Simulation summary

crystal	space group	theory	result	experimental value
YSb$_3$Se$_6$	No. 11	r2SCAN+rVV10	density 5.56 g/cc; energy relative to competing phases 12 meV per atom; cohesion energy 3.65 eV/atom	-
lithium hafnium vanadium oxide Li$_3$Hf$_2$V$_3$O$_{10}$	No. 2	r2SCAN+U	density 5.66 g/cc; energy relative to competing phases 108 meV per atom	-
Cu2InBS4	I-42m	r2SCAN	density 4.58 g/cc; energy relative to competing phases 20 meV per atom; cohesion energy 4.05 eV/atom	-
elpasolite ScNaK$_2$F$_6$	-	r2SCAN	density 2.89 g/cc; energy relative to competing phases -28 meV per atom; cohesion energy 4.78 eV/atom	-
silver magnesium gallium sulfide AgMg$_2$GaS$_4$	No. 31	r2SCAN	density 3.32 g/cc; energy relative to competing phases 11 meV per atom; cohesion energy 3.76 eV/atom	-
intermetallic Sc$_2$CoCuSn$_2$	No. 156	PBEsol	density 6.97 g/cc; energy relative to competing phases 36 meV per atom; Fermi-level density of states 0.57 per eV per atom	-
Pr2Ir3Si5	Ibam	r2SCAN	density 9.59 g/cc; energy relative to competing phases -25 meV per atom; Fermi-level density of states 0.33 per eV per atom	-
Sr2Fe3O3Se2	Pbam	r2SCAN	density 5.75 g/cc; energy relative to competing phases 100 meV per atom; cohesion energy 4.82 eV/atom	-
L21 InTiPd$_2$	-	r2SCAN	density 9.51 g/cc; energy relative to competing phases -26 meV per atom; cohesion energy 4.44 eV/atom; Fermi-level density of states 0.84 per eV per atom	-
Zn3O(SO4)2	P21/m	r2SCAN+rVV10	density 3.98 g/cc; energy relative to competing phases 17 meV per atom; cohesion energy 4.24 eV/atom	-
barium cadmium fluoride BaCdF$_4$	No. 36	r2SCAN+rVV10	density 5.44 g/cc; energy relative to competing phases 39 meV per atom; cohesion energy 4.49 eV/atom	-
InSb4Se7	P-3m1	r2SCAN+rVV10	density 5.98 g/cc; energy relative to competing phases 61 meV per atom; cohesion energy 3.03 eV/atom; Fermi-level density of states 0.50 per eV per atom	-
orthorhombic ScLaO$_3$	-	r2SCAN+rVV10	density 5.83 g/cc; energy relative to competing phases -72 meV per atom; cohesion energy 7.28 eV/atom	density 5.786 g/cm³ (perovskite, from unit-cell volume)
titanium oxide Ti$_4$O$_5$	No. 87	r2SCAN+U	density 4.74 g/cc; energy relative to competing phases 10 meV per atom	-
MnRaPF	No. 129	r2SCAN	density 6.25 g/cc; energy relative to competing phases -5 meV per atom; cohesion energy 4.40 eV/atom	-
intermetallic SrCa$_3$Ni	No. 62	r2SCAN	density 2.37 g/cc; energy relative to competing phases 67 meV per atom; cohesion energy 2.53 eV/atom; Fermi-level density of states 0.52 per eV per atom	-
ZnTeO$_4$	No. 13	r2SCAN	density 6.38 g/cc; energy relative to competing phases -19 meV per atom; cohesion energy 3.77 eV/atom	-
cesium thallium manganese chloride CsTlMnCl$_4$	No. 129	r2SCAN+U	density 4.17 g/cc; energy relative to competing phases 18 meV per atom	-
scandium hafnium nitride ScHf$_2$N$_3$	No. 12	r2SCAN	density 10.70 g/cc; energy relative to competing phases 1 meV per atom; cohesion energy 7.23 eV/atom; Fermi-level density of states 0.23 per eV per atom	-
iron arsenide FeAs$_4$	No. 14	r2SCAN	density 6.57 g/cc; energy relative to competing phases 29 meV per atom; cohesion energy 3.27 eV/atom	-
potassium holmium oxide KHoO$_2$	No. 166	r2SCANh	density 6.25 g/cc; energy relative to competing phases -159 meV per atom	density 6.15 g/cm³ (α-NaFeO2 type, X-ray density)
intermetallic NbMnPd$_6$	No. 123	r2SCAN	density 10.77 g/cc; energy relative to competing phases 48 meV per atom; cohesion energy 4.68 eV/atom; Fermi-level density of states 0.26 per eV per atom	-
MnPd4Au3	I4/mmm	r2SCAN	density 13.99 g/cc; energy relative to competing phases 16 meV per atom; cohesion energy 3.98 eV/atom; Fermi-level density of states 0.38 per eV per atom	-
intermetallic La$_3$NiGa$_{10}$	No. 47	r2SCAN+rVV10	density 6.91 g/cc; energy relative to competing phases 2 meV per atom; cohesion energy 4.09 eV/atom; Fermi-level density of states 0.29 per eV per atom	-
calcium ferrite-type MgAl2O4	Pnma	r2SCAN	density 3.95 g/cc; energy relative to competing phases 90 meV per atom; cohesion energy 6.06 eV/atom	MgAl2O4 (Fd-3m): density 3.57 g/cm³, cohesive energy 6.101 eV per atom
trigonal NbLiO$_3$	-	r2SCAN	density 4.64 g/cc; energy relative to competing phases -27 meV per atom; cohesion energy 6.10 eV/atom	density 4.7 g/cm³ (point group 3m, single crystal)
Lu$_3$Sb$_5$O$_{12}$	No. 217	r2SCAN	density 7.25 g/cc; energy relative to competing phases -39 meV per atom; cohesion energy 5.37 eV/atom	-
Dy$_2$CO	No. 166	r2SCAN	density 9.64 g/cc; energy relative to competing phases 20 meV per atom	-
Mg2Ag5	C2/c	r2SCAN	density 7.94 g/cc; energy relative to competing phases 23 meV per atom; cohesion energy 2.66 eV/atom; Fermi-level density of states 0.27 per eV per atom	-
SrBi2Ta2O9	I4/mmm	r2SCAN	density 8.93 g/cc; energy relative to competing phases 21 meV per atom; cohesion energy 6.00 eV/atom	SrBi2Ta2O9 (Cmc21): density 8.801 g/cm³ (from XRD lattice parameters)
zinc indium aluminum sulfide ZnInAlS$_4$	No. 82	r2SCAN+rVV10	density 3.57 g/cc; energy relative to competing phases 22 meV per atom; cohesion energy 3.91 eV/atom	-
intermetallic La$_2$MnPd$_9$	No. 123	r2SCAN	density 10.28 g/cc; energy relative to competing phases 31 meV per atom; cohesion energy 4.64 eV/atom; Fermi-level density of states 0.50 per eV per atom	-